SrLu2O4 (Pnma) by r2SCAN => volume 14 Å³ per atom
spinel MnFe2O4 (Fd-3m) by HSE06 => largest atomic moment 4.03 μB, magnetisation 0.76 T, lead of parallel spins over the best other order -163 meV per magnetic atom [lab value: ordered moment = 4.6 μB (spinel, for Mn, 4.2 K, tetrahedral A-site average, about 81% Mn, rest Fe, neutron diffraction), saturation magnetisation = 0.503 T (spinel, 293 K)]